{"formula": "α-SrSiO3", "sg": "C2/c", "case": "Au substituting for Si (site 2 of 2), 1 in 6", "xc": "PBEsol", "total magnetic moment per cell [μ_B]": 1, "highest spin magnetic moment among all atomic sites [μ_B]": 0.302}